Calculated properties

[HSE] Ag16 Al15 S24 Sb1 Se8 in P1: calculated energy band gap = 2.30 eV